## a-Ta2O5 (4.7 OH/nm²) bearing O-Ru(EtCp)* formed by O-H* + Ru(EtCp)(NC4H4) → O-Ru(EtCp)* + C4H4NH, reaction Ru(EtCp)* + H2 → RuH* + EtCpH, 1.27 nm² cell
r2SCAN+rVV10 results
remark: one patch of a glass that a learned potential made; the slab has a lower form
transition-state Bader charge of the reacting Ru atom: 0.83 e

## disordered RuO2 layer on Ru(0001), with 3.8 OH per nm² (a model of ruthenium's native oxide), reaction Ru(EtCp)2 → C14H17Ru* + H* (by C-H scission; Ru(EtCp)2 = bis(ethylcyclopentadienyl)ruthenium) at a full inhibitor layer of butanethiol (bound by BuSH + OH* → C4H9S* + H2O; 3.8 per nm²), less one molecule per cell,, 1.57 nm² cell
r2SCAN+rVV10 results
remark: an unconfirmed saddle; its electronic state is in doubt; one patch of a glass that a learned potential made; the reference layer relaxed to a lower form
transition-state Bader charge of the reacting Ru atom: 1.55 e
transition-state Bader charge of the reacting O atom: -1.04 e
transition-state Bader charge of the reacting C atom: -0.36 e
transition-state Bader charge of the reacting H atom: 0.52 e